W on Hf's site near the interface of amorphous HfO2 on monolayer WSe2, 1.8 Å into the amorphous HfO2 from interface 1, at a site bonded to 5 O by HSE06+D3(BJ) (remark: one site in one model; includes a wider rearrangement of the stack; this method missed its lab check; includes rebonding) -> vertical trap level above EV of monolayer WSe2 for charge +2 to +1 1.69 eV, ionic relaxation energy in charge state +1 after a vertical transition from charge state +2 1.21 eV, vertical trap level above EV of monolayer WSe2 for charge +1 to +2 -0.49 eV, ionic relaxation energy in charge state +2 after a vertical transition from charge state +1 0.97 eV, ΔQ between the relaxed geometries of charge states +2 and +1 3.2 amu^½ Å